Within r2SCAN, SrSnO [P4/nmm] is found to have a D_calc of 5.82 g/cm³, a signed distance to the hull of all other phases (positive above) of 175 meV/atom, an energy of cohesion of 4.44 eV per atom and a total density of states (TDOS) at EF of 0.25 per eV per atom.
Within r2SCAN+U, CoCu2O5Sc [P-1] is found to have a D_calc of 5.22 g/cm³ and a signed distance to the hull of all other phases (positive above) of 139 meV/atom.
Within r2SCAN+rVV10, LaHfSbO6 [P2/c] is found to have a D_calc of 7.53 g/cm³, a signed distance to the hull of all other phases (positive above) of 1 meV/atom and an energy of cohesion of 6.47 eV per atom.
Ge2Hg3Na2 [R-3m] was studied in r2SCAN, where its D_calc equals 5.77 g/cm³, its signed distance to the hull of all other phases (positive above) equals 216 meV/atom and its energy of cohesion equals 1.60 eV per atom.
Within r2SCAN+rVV10, As4Nb3 [Cm] is found to have a D_calc of 7.40 g/cm³, a signed distance to the hull of all other phases (positive above) of 176 meV/atom, an energy of cohesion of 5.21 eV per atom and a total density of states (TDOS) at EF of 0.36 per eV per atom.
AgGa2Pd [C2/m] was studied in r2SCAN, where its D_calc equals 8.76 g/cm³, its signed distance to the hull of all other phases (positive above) equals 32 meV/atom, its energy of cohesion equals 3.47 eV per atom and its total density of states (TDOS) at EF equals 0.31 per eV per atom.
Fe2PdS4 [P-1] was studied in r2SCAN+rVV10, where its D_calc equals 3.85 g/cm³, its signed distance to the hull of all other phases (positive above) equals 90 meV/atom and its energy of cohesion equals 4.24 eV per atom.
Within r2SCAN, Ge2SiSr2 [P42/mcm] is found to have a D_calc of 4.14 g/cm³, a signed distance to the hull of all other phases (positive above) of 11 meV/atom, an energy of cohesion of 3.78 eV per atom and a total density of states (TDOS) at EF of 0.29 per eV per atom.
FeGaMn2 [I4/mmm] was studied in r2SCAN, where its D_calc equals 7.38 g/cm³, its signed distance to the hull of all other phases (positive above) equals 47 meV/atom, its energy of cohesion equals 3.60 eV per atom and its total density of states (TDOS) at EF equals 0.50 per eV per atom.
MgMo3N6V [P-31m] was studied in r2SCAN, where its D_calc equals 6.65 g/cm³, its signed distance to the hull of all other phases (positive above) equals 18 meV/atom, its energy of cohesion equals 5.58 eV per atom and its total density of states (TDOS) at EF equals 0.17 per eV per atom.
Within r2SCAN+rVV10, GaC [C2] is found to have a D_calc of 4.91 g/cm³, a signed distance to the hull of all other phases (positive above) of 29 meV/atom, an energy of cohesion of 5.34 eV per atom and a total density of states (TDOS) at EF of 0.11 per eV per atom.
Within r2SCAN, Cu3Au-type Pt3Sn is found to have a D_calc of 17.92 g/cm³, a signed distance to the hull of all other phases (positive above) of -48 meV/atom, an energy of cohesion of 5.47 eV per atom and a total density of states (TDOS) at EF of 0.30 per eV per atom.
Within r2SCAN, Al4CuMg [Cmcm] is found to have a D_calc of 3.24 g/cm³, a signed distance to the hull of all other phases (positive above) of 49 meV/atom, an energy of cohesion of 3.41 eV per atom and a total density of states (TDOS) at EF of 0.31 per eV per atom.
Ca3RuO5 [P21] was studied in r2SCAN, where its D_calc equals 4.13 g/cm³, its signed distance to the hull of all other phases (positive above) equals 76 meV/atom and its energy of cohesion equals 5.48 eV per atom.
CaNb2S6 [P-1] was studied in r2SCAN, where its D_calc equals 3.52 g/cm³, its signed distance to the hull of all other phases (positive above) equals 73 meV/atom, its energy of cohesion equals 4.93 eV per atom and its total density of states (TDOS) at EF equals 0.20 per eV per atom.
Ti2P3NO13 [Cc] was studied in r2SCAN+U, where its D_calc equals 2.88 g/cm³ and its signed distance to the hull of all other phases (positive above) equals 18 meV/atom.
Mn3NbTa2 [P-3m1] was studied in r2SCAN, where its D_calc equals 12.12 g/cm³, its signed distance to the hull of all other phases (positive above) equals 18 meV/atom, its energy of cohesion equals 5.42 eV per atom and its total density of states (TDOS) at EF equals 0.24 per eV per atom.
Si5W2 [I4/mmm] (ISPIN = 1) was studied in r2SCAN, where its D_calc equals 8.60 g/cm³, its energy of cohesion equals 5.70 eV per atom and its total density of states (TDOS) at EF equals 0.272 per eV per atom.
Fe4PdRu3 [P-6m2] was studied in r2SCAN, where its D_calc equals 9.98 g/cm³, its signed distance to the hull of all other phases (positive above) equals 178 meV/atom, its energy of cohesion equals 5.06 eV per atom and its total density of states (TDOS) at EF equals 0.83 per eV per atom.
ScPtGe3As9 [Pm] was studied in r2SCAN+rVV10, where its D_calc equals 5.94 g/cm³, its energy of cohesion equals 3.84 eV per atom and its total density of states (TDOS) at EF equals 0.134 per eV per atom.
Within r2SCAN, As4CsSr4Y [C2/m] is found to have a D_calc of 4.38 g/cm³, a signed distance to the hull of all other phases (positive above) of 217 meV/atom and an energy of cohesion of 3.47 eV per atom.
Cr3SiSr [Pmma] was studied in r2SCAN, where its D_calc equals 4.79 g/cm³, its signed distance to the hull of all other phases (positive above) equals 48 meV/atom, its energy of cohesion equals 3.56 eV per atom and its total density of states (TDOS) at EF equals 0.13 per eV per atom.
Within r2SCAN, YWN3 [Pnma] (no spin) is found to have a D_calc of 7.05 g/cm³ and an energy of cohesion of 6.51 eV per atom.
Within r2SCAN, MgSiO3 [C2/m] is found to have a D_calc of 3.37 g/cm³, a signed distance to the hull of all other phases (positive above) of 75 meV/atom and an energy of cohesion of 5.97 eV per atom. In the lab, MgSiO3 (enstatite (orthorhombic pyroxene), Pbca) shows a density of 3.198 g/cm³ (single crystal, 298 K).